[GGA-PBEsol] PdCs2I6 [I4/mmm, tetragonal]: frequency of the lowest Γ-point optical mode (negative values denote imaginary frequencies) = 13.38 1/cm